DFT results

PBE gives NaLiHg (P-6m2, no. 187) a DOS within ~0.4 eV of E_F of 0.462 states/eV per atom.

r²SCAN+rVV10 gives InAl₂N₂P (P3m1, no. 156) a DOS within ~0.4 eV of E_F of 0.058 states/eV per atom.